{"compound": "amorphous Al2O3 with 7.2×10¹⁴ OH/cm²", "system": "reaction HfCl4 → HfCl3* + Cl*, 10 Pa gas pressure, 1.11 nm² cell", "method": "transition-state theory on ωB97M-V//r2SCAN+rVV10", "remark": "r2SCAN+rVV10 missed its lab check on sticking probabilities; includes a surface proton's move; one patch of a glass that a learned potential made; other bonds change too; the slab has a lower form", "log10 of the surface reaction rate constant relative to the adsorbed state, k in s⁻¹, T = 250 °C": 11.0}
{"compound": "NH2/OH/NH-terminated amorphous Si2N2O (1.7, 3.4 and 3.4 groups/nm², respectively)", "system": "reaction O-H* + Si2H6 → O-SiH2(SiH3)* + H2, surface cell area 1.18 nm²", "method": "r2SCAN+rVV10", "remark": "one patch of a glass that a learned potential made; the slab has a lower form", "H-H separation at the saddle point (bond formed in the reaction) [Å]": 1.27, "Si–O separation at the saddle point for the bond that forms [Å]": 1.79, "O–H separation at the saddle point for the bond that breaks [Å]": 1.07, "Si–H separation at the saddle point for the bond that breaks [Å]": 1.86, "minimum possible magnitude of the transition state's imaginary frequency [cm-1]": 845, "zero-point correction to the activation energy measured from the separated reactants [eV]": -0.07}
{"compound": "elementary step IrF* → Ir* + F* on Ir(211) in the presence of 16.4 preadsorbed B* per nm²", "system": "supercell area of 1.09 nm²", "method": "r2SCAN+rVV10//rev-vdW-DF2", "remark": "the same calculation in rev-vdW-DF2 missed its lab check on clean surfaces' barriers; the saddle has no imaginary mode on a rigid slab; the surface itself rearranges", "forward activation barrier from the adsorbed reactant [eV]": 0.80, "change in apparent activation energy relative to the clean surface, both measured from the gas phase [eV]": -0.65}
{"compound": "a-InGaZnO4 (cooling rate 270 K/ps)", "system": "O atom (bonded to 2 In and 2 Zn; 3.48 Å from the defect) at interstitial H (charge -1; as a hydroxyl; nearest metals Ga at 2.5 Å, Zn at 2.6 Å, Zn at 2.7 Å, In at 2.7 Å and Zn at 2.8 Å)", "method": "LAK on r2SCAN geometries", "remark": "such values missed their lab check; a learned potential made the glass; it may ionize in a larger cell; metals trap two of the electrons, and in HSE06 such forms are almost never as stable as charge +1; includes a lasting rearrangement of the glass", "nuclear quadrupole coupling constant C_Q of ¹⁷O [MHz]": 1.99}
{"compound": "monolayer MoS2 with an adsorbed Pt_3 cluster", "system": "adsorption only, no surface reaction", "method": "r2SCAN+rVV10", "remark": "this method missed its lab check", "energy of the heaped or upright form less the flat-lying form [eV]": -0.45}
{"compound": "Cu2O(100) with 5.6 bridging OH/nm² (model of native copper oxide)", "system": "reaction Ru(EtCp)2 → C14H17Ru* + H* (by C-H scission; Ru(EtCp)2 = bis(ethylcyclopentadienyl)ruthenium) at a full inhibitor layer of butylphosphonic acid (bound by BuPO3H2 + OH* → PC4H10O3* + H2O; 5.6 per nm²), less one molecule per cell,, 10 Pa gas pressure, 1.43 nm² cell", "method": "transition-state theory on HSE06-D3(BJ)//r2SCAN+rVV10", "remark": "not checked against measurements; a surface atom is drawn up, over an unknown barrier; from a constrained structure, not a true saddle; the reference layer relaxed to a lower form; with estimated vibrations", "Arrhenius parameter E_a for the rate constant from the adsorbed state at 250 °C [eV]": 3.59, "log10 of the surface reaction rate constant relative to the adsorbed state, k in s⁻¹, T = 250 °C": -20.5, "base-10 logarithm of the reactive sticking coefficient, 250 °C": -33.0}
{"compound": "isolated neutral Kr–Pt atom pair", "system": "krypton projectile, platinum target at rest, energies in the laboratory system, classical scattering by the repulsive branch of the lowest state identified", "method": "scalar-relativistic r2SCAN", "remark": "not checked against measurements", "S_n(E = 143 eV) [eV Å²]": 298, "S_n(E = 429 eV) [eV Å²]": 588, "S_n(E = 1430 eV) [eV Å²]": 1130, "S_n(E = 4289 eV) [eV Å²]": 1870}
{"compound": "clean AlN(10-10)", "system": "Zr atom (bonded to 4 Cl, and to 2 N of the surface) of intact adsorbed ZrCl4, coverage 1.08 × 10¹⁴ cm⁻²", "method": "r2SCAN+rVV10", "Zr-Cl bond length (min) [Å]": 2.63, "length of the longest zirconium–chlorine bond [Å]": 2.69, "zirconium–nitrogen bond distance to the surface [Å]": 2.09, "z coordinate relative to the highest non-hydrogen atom of the slab without adsorbate [Å]": 1.5}
{"compound": "β-Si3N4(0001) with a mixed termination of 6.0 NH2 nm⁻² and 6.0 NH nm⁻²", "system": "etch step (*N)2(*NH)Si(SH) + H2O(g) → (*N)2(*NH)Si(OH) + H2S(g) (H2O replacing SH), cell area 1.50 nm²", "method": "r2SCAN+rVV10", "calculated energy gap E_g of the thin slab with its surface states prior to the reaction [eV]": 3.91, "calculated transition-state bandgap of the thin slab with surface states [eV]": 3.74, "calculated post-step slab gap (thin slab, incl. surface states, free of gaseous products) [eV]": 3.90}
{"compound": "freestanding (001)-oriented nonpolar Pbcn Hf0.5Zr0.5O2 thin film with a thickness of 2 cation layers", "system": "indexed with a = 5.0 Å, b = 5.7 Å, c = 5.2 Å, alternating Hf/Zr layers, no adsorbates", "method": "r2SCAN+rVV10", "remark": "not checked against measurements; the film left that phase as it relaxed, and what it became depends on the search", "surface excess stress per side of the slab, parallel to the 4.95 Å cell axis (negative if compressive) [N/m]": 0.43, "half the slab's total excess 2D stress perpendicular to the 4.95 Å lattice vector (tensile positive) [N/m]": 3.05, "unsigned excess shear stress τ per film face along the cell's 4.95 Å side [N/m]": 4.70}
{"compound": "amorphous In-Zn oxide (In:Zn = 1:3)", "system": "Zn atom (with a share of the trapped electrons; neighbours O at 1.93, 1.95 and 2.08 Å; nearest metal Zn at 2.44 Å; 1.69 Å from the defect) at an O vacancy holding one H (charge -1; as H on metal; the missing O was bonded to 4 Zn; nearest metals Zn at 1.3 Å, Zn at 1.7 Å, Zn at 1.7 Å, Zn at 2.8 Å and In at 3.3 Å)", "method": "LAK on r2SCAN geometries", "remark": "such values missed their lab check; a learned potential made the glass; it may ionize in a larger cell; metals trap two of the electrons, and in HSE06 such forms are almost never as stable as charge +1; includes a lasting rearrangement of the glass; the sign means little, as η is near 1", "QCC C_Q for Zn-67 [MHz]": 25.3, "electric field gradient asymmetry parameter": 0.88}
{"compound": "reaction Sc(MeCp)3(g) + 3 Al(C2H5)3(g) → Al3Sc(s) + 3 cyclo[C(CH2)CHCHCHCH](g) + 9 C2H4(g) + 6 H2(g)", "method": "rev-vdW-DF2", "remark": "this method missed its lab check, putting depositions too far uphill", "reaction energy (electronic) [eV]": 13.38, "Gibbs reaction energy at 200 °C, all gases at 1 bar each [eV]": 2.86, "Gibbs reaction energy at 300 °C, all gases at 1 bar each [eV]": 1.04, "Gibbs reaction energy at 400 °C, all gases at 1 bar each [eV]": -0.78}